Within RPBE//r2SCAN+rVV10, the reaction CF3C2H4SH → C3H4F3S* + H* (by C-H scission) on bare (0001) face of ruthenium (surface cell area 1.01 nm²) (remark: r2SCAN+rVV10 missed its lab check on barriers) is found to have an activation barrier (from the adsorbed state) of 0.82 eV and a transition-state energy (relative to the separated reactants) of 0.26 eV.
One triplet O2 molecule in normal-density amorphous SiO₂ generated by bond switching (at the limiting constriction of one model cell, a ring with 7 Si and 7 O, centered 2.46 Å from the closest atom of the gas-free glass, tightest contact O–O at 2.52 Å) was studied in PBE0-D3(BJ) on r2SCAN+rVV10 geometries (remark: the same calculation in r2SCAN+rVV10 missed its lab check on average over such films; the glass is a bond-switching model; the search can miss sites where the gas takes an electron or reacts), where its barrier to permeation (highest point of the easiest path through the glass, relative to the free gas) equals 0.63 eV.
Within DFT (PBEsol), W3/Mo(110) (minimum-energy configuration found, non-reacted with the surface) (remark: the same calculation in r2SCAN+rVV10 missed its lab check) is found to have a binding energy per atom against isolated adatoms (positive if bound) of 0.41 eV, an energy to detach one atom as an isolated adatom of 0.66 eV, an energy per atom relative to the bulk metal of 1.39 eV and a binding energy per atom against free atoms (positive if bound) of 7.75 eV.
The (Cᵢ–Ti_Si) defect complex in 4H-silicon carbide (4H polytype, charge -2, Cs symmetry, local vibrational mode: the 2nd highest of 2, mainly a stretch of Si-C) was studied in HSE06 at r2SCAN's lattice, where its harmonic wavenumber equals 1052 cm-1.
Within DFT (r2SCAN), interstitial Cl diffusion in scandium trialuminide (space group Pm-3m) (highest-lying saddle configuration for diffusion in 3D, chlorine neighboured by 3 Al and 2 Sc, host aluminum dislodged from lattice sites) (remark: rough, from a coarse k-mesh) is found to have a relaxation volume of 32.3 Å³.
Within DFT (r2SCAN), an In atom (neighbours O at 2.06, 2.10 and 2.26 Å; nearest metal Zn at 2.76 Å; 2.35 Å from the defect) with the most spin in its sphere at an O vacancy holding one H (charge 0; as H on metal; the missing O was bonded to 2 In and 1 Zn; nearest metals Zn at 1.7 Å, In at 2.3 Å, In at 2.4 Å, Ga at 3.2 Å and Ga at 3.7 Å) in amorphous InGaZnO₄ with a low mass density of 4.75 g cm⁻³ (remark: not checked against measurements; a learned potential made the glass; this method's Ga and In couplings were 30 to 70% too small in two measured radicals; the isotropic part lacks core polarization; this form is never the stable one in HSE06) is found to have an isotropic ¹¹⁵In hyperfine coupling of 4792 MHz, a principal ¹¹⁵In hyperfine value (smallest in size) of 4709 MHz, a principal ¹¹⁵In hyperfine value (middle in size) of 4719 MHz and a principal ¹¹⁵In hyperfine value (largest in size) of 4948 MHz.
A C atom (bonded to 2 H, C and S) of intact adsorbed BuSH on bare Cu(111) (coverage 1.14 per nm²) was studied in r2SCAN+rVV10, where its shortest bond length C-H equals 1.09 Å, its longest bond length C-H equals 1.10 Å, its bond length C-C equals 1.52 Å, its bond length C-S equals 1.84 Å and its height above the adsorbate-free surface's top heavy atom equals 3.1 Å.
Within ωB97M-V/SMD//B3LYP-D4, the aqueous cleavage of the Si-O bond of SiF3-OGe(OH)3 (a cluster model of SiGe's oxide) by acid hydrolysis with H3O⁺ (3 further explicit waters, etchant at 1 mol/L, associative path) (remark: this method missed its lab check; probably too high, as the hydronium must stay beside the bond) is found to have a Gibbs energy of the fourth transition state relative to the separated reactants (Si-O breaks, 25 °C) of 57.9 kJ/mol and a Gibbs energy of the product complex relative to the separated reactants (25 °C) of 51.0 kJ/mol.
Within DFT (PBEsol), the 180° domain wall on (100) in polar orthorhombic (Pca21) Hf0.75Zr0.25O2 (with the tetragonal pattern kept and the polar layers shifted by half a cell, cations ordered with one Zr in each 12-atom cell) (remark: not checked against measurements) is found to have a wall energy of 424.1 mJ/m², a barrier for the whole wall to move one step (with oxygen staying in its cation tetrahedron) of 7.7 mJ/m² and a change in polarization across the wall (with oxygen staying in its cation tetrahedron) of 108.8 μC/cm².
gaseous AsEt2 (name: diethylarsenic) was studied in binary-encounter-Bethe (BEB) theory on Hartree-Fock orbitals with an ωB97M-V threshold (remark: not checked against measurements), where its peak total electron-impact ionization cross section equals 15.3 Å² and its electron energy at the peak of the ionization cross section equals 68 eV.
Within rev-vdW-DF2 with spin-orbit coupling, an α-In₂Se₃-like Ga₂S₃ homobilayer in AbBcA BaCcB registry (bottom layer tetrahedral side down, top layer tetrahedral side up) (stacking written from the bottom layer up, anion sites capitalized) (remark: not checked against measurements) is found to have a mean electrostatic potential at the upper layer's atoms minus the lower's of 32.5 mV.
Within r2SCAN + spin-orbit coupling, CaAuAl (space group Pnma) (r2SCAN structure, axes b < a < c) is found to have a ballistic conductance per area (across the (111) plane) of 0.373 ×10¹⁵ S/m².